Simulation summary

r2SCAN meta-GGA predicts that Zn₈TeSe₂S₅ (I-4, #82) has a net magnetic moment of 0.00 μB/atom.